Nb₃V [P4/mmm, tetragonal] by r²SCAN -> calculated electronic band gap 0.0 eV
Li4PbSb2 [R-3m] by HSE -> calculated electronic band gap 1.0 eV
Ag₂BeS₄Ti [I-42m, tetragonal], under uniaxial strain of -3% in the [100] direction by TPSSh -> calculated electronic band gap 1.7 eV
AuBa₂In₃ [Cm, monoclinic] by HSE -> calculated electronic band gap 0.0 eV